DFT results

K2SnNb3O9 (space group #25)
functional: DFT (r2SCAN)
root-mean-square Fermi velocity: 3.70 10⁵ m/s

ScTi3N4 (space group #221)
functional: DFT (PBEsol)
net moment: 0.0 μB/atom

MgBeSe2 (space group #115), temperature: 300
functional: Boltzmann equation in PET-MAD, on a structure that the potential relaxed and DFT didn't
mean lattice thermal conductivity at 300 K by the Boltzmann equation in a learned potential: 28.53 W/(m K)
lattice thermal conductivity in its best direction at 300 K by the Boltzmann equation in a learned potential: 30.56 W/(m K)
lattice thermal conductivity in its worst direction at 300 K by the Boltzmann equation in a learned potential: 24.46 W/(m K)
ratio of the best direction's lattice thermal conductivity to the worst's at 300 K by the Boltzmann equation in a learned potential: 1.25
mean lattice thermal conductivity with one isotope of each element at 300 K by the Boltzmann equation in a learned potential: 31.72 W/(m K)
mean width of the phonons, as a share of their frequency, at 300 K by the Boltzmann equation in a learned potential: 0.70 %

VTc3 (space group Fm-3m)
functional: DFT (r2SCAN)
net moment: 0.2 μB/atom

MgIn (space group I41/a), no spin
functional: DFT (r2SCAN)
energy of formation: -0.1 eV/atom

Tl2Cd3Te4 (011) (space group #72)
functional: DFT (r2SCAN)
surface energy: 0.2 J/m2

Sc6AsSe5 (space group C2/m)
functional: DFT (r2SCAN)
shear modulus: 48 GPa
Young's modulus: 121 GPa

HfTiN2 (space group #123)
functional: DFT (r2SCAN)
net moment: 0.0 μB/atom